Formula & Functional & Remark & Result \\
\hline
CH3CO on CsCl-structured RuSi(110), mixed Ru/Si termination & rev-vdW-DF2 & - & nearest-neighbour C_ads–Ru_surf distance 2.05 Å; nearest-neighbour O_ads–Ru_surf distance 2.23 Å; C–H bond distance in the adsorbate 1.10 Å; C-C bond length of the adsorbed species 1.50 Å; C–O bond distance in the adsorbate 1.26 Å \\
gas-phase reaction Al(C2H5)F2 → AlHF2 + C2H4 & transition-state theory on ωB97M(2)//PBE0-D3(BJ) with Lindemann falloff & the same calculation in ωB97M-V missed its lab check on main-group rates & log₁₀ of the unimolecular rate constant k_uni (s⁻¹) at 300 °C in 100 Pa of N2 -3.5 \\